Calculated properties

With r²SCAN, we obtain for a (110) slab of pyrite-type PtP2 (top layer P, then Pt2P2, from the bulk band edges) an ionization potential of 5.50 eV.
With r²SCAN+U, we obtain for a (11-1) slab of YMoO4 (C2/c, no. 15) (top layer a half layer of O, then Mo, from the bulk band edges) an ionization potential of 6.72 eV.
Calculations on a (011) slab of Ba3MgGeN4 (Pnna, no. 52) (top layer Ge, then BaN, from the bulk band edges) with HSE yield an ionization potential of 3.63 eV.
Calculations on a (111) slab of Ba2Nb6O15(TeO3)2 (C2/m, no. 12) (top layer O, then O, Te, O, Ba and O, from the bulk band edges) with r²SCAN yield an ionization potential of 7.30 eV.
In the lab, PbS (Fm-3m) shows an ionisation energy of 5 eV (photoemission threshold). Calculations on a (111) slab of PbS (Cmcm, no. 63) (top layer PbS, then PbS, from the bulk band edges) with r²SCAN+rVV10 yield an ionization potential of 4.99 eV.
Calculations on a (133) slab of SeS (Fddd, no. 70) (top layer SeS, then SeS and SeS, from the bulk band edges) with HSE yield an ionization potential of 5.58 eV.
Calculations on a (010) slab of Mg2Co3O8 (P-1, no. 2) (top layer O, then O and Mg, from the bulk band edges) with HSE yield an ionization potential of 7.61 eV.
With r²SCAN, we obtain for a (001) slab of KNd2CuS4 (Cmcm, no. 63) (top layer S, then Nd, from the bulk band edges) (remark: 4f levels left out) an ionization potential of 5.12 eV.
Calculations on a (0001) slab of Na2Nb2(P2O7)3 (P63/m, no. 176) (top layer a half layer of Na, then Nb, from the bulk band edges) with r²SCAN yield an ionization potential of 7.10 eV.
Calculations on a (001) slab of BaSm2PtO5 (P4/mbm, no. 127) (top layer a half layer of O, then BaPt, from the bulk band edges) with r²SCAN (remark: 4f levels left out) yield an ionization potential of 4.61 eV.
With r²SCAN+rVV10, we obtain for a (011) slab of ScPSe2S2 (P-1, no. 2) (top layer Se, then S, P and Sc, from the bulk band edges) an ionization potential of 6.57 eV.
When CuInS2 (I-42d) is measured, the ionisation energy is 5.05 eV. With HSE, we obtain for a (010) slab of CuInS2 (Pna21, no. 33) (top layer S, then CuIn, from the bulk band edges) an ionization potential of 5.67 eV.